Cd<sub>4</sub>S<sub>2</sub>TeSe in I-4m2 by MACE-MPA-0 (machine-learned potential) → highest zone-center phonon frequency of the computed cell 232.8 cm⁻¹
HfVS<sub>2</sub>Te<sub>2</sub> in P-3m1 by optB88-vdW → electronic DOS in a window of about ±0.2 eV centered on the Fermi energy 0.680 states/eV per atom, near-E<sub>F</sub> spin polarization 65.15 %, largest on-site spin moment 1.399 μ_B
TaNi in P4/nmm by GGA-PBEsol (remark: without LO-TO splitting) → top zone-centre optical mode 226 cm⁻¹
GdSnO in P4/nmm by GGA-PBEsol → lowest ω<sub>opt</sub>(Γ) (< 0 if imaginary) 47.57 cm⁻¹
Mn3Co in P63/mmc by r²SCAN (remark: doubtful: a missing or small moment may come from starting with too little spin, or none) → E<sub>f</sub> 0.38 eV atom⁻¹
Zr<sub>3</sub>Au<sub>3</sub>Cu<sub>2</sub> in P-62m by PET-OMAD-S (machine-learned potential) → G<sub>Hill</sub> 57.81 GPa, modulus of elasticity (Hill average) 152.0 GPa, elastic stiffness constant C<sub>11</sub> 234.4 GPa, elastic stiffness constant C<sub>12</sub> 82.82 GPa, elastic stiffness constant C<sub>13</sub> 115.5 GPa, elastic stiffness constant C<sub>33</sub> 149.8 GPa
Ag7Sn in Fm-3m by HSE (remark: without LO-TO splitting) → top zone-centre optical mode 158 cm⁻¹
Ca<sub>2</sub>AlGeP in P2<sub>1</sub>/m by HLE17 → direction-averaged hole mass m<sub>h</sub> (harmonic mean) 0.268 m₀
SrTiF<sub>6</sub> in Fm-3m by HSE → atomic volume 19.8 Å3/atom
HfCo<sub>2</sub>ZnGe<sub>2</sub> in P-3m1 by r²SCAN → product of resistivity and electron mean free path along the c direction 11.31 10⁻¹⁶ Ω m²
Ti<sub>2</sub>CAs in P6<sub>3</sub>/mmc by LDA → electronic DOS in a window of about ±0.2 eV centered on the Fermi energy 0.564 states/eV per atom
K<sub>2</sub>TeCl<sub>4</sub>I<sub>2</sub> in I4/mmm, at 4.5 GPa by GGA-PBEsol → lowest ω<sub>opt</sub>(Γ) (< 0 if imaginary) -70.60 cm⁻¹, average high-frequency dielectric constant 5.324, zero-frequency electronic refractive index (directional average) 2.307, birefringence (n<sub>e</sub> − n<sub>o</sub>) 0.430
RhPd in P3m1 by r²SCAN → ρ(300 K) 14.0 micro-ohm cm
Cs<sub>2</sub>Na<sub>2</sub>STe in P4mm by PET-OMat-S (machine-learned potential) → E<sub>f</sub> -1.04 eV atom⁻¹
Mg<sub>4</sub>ZnS<sub>2</sub>Se<sub>3</sub> in Imm2, (001) biaxial strain, ε = +1.5% by r²SCAN → atomic volume 24.3 Å3/atom
In<sub>2</sub>AlN<sub>3</sub> in P-3m1, (0001) biaxial strain, ε = -1.6% by r²SCAN0 → computed lowest direct bandgap 3.472 eV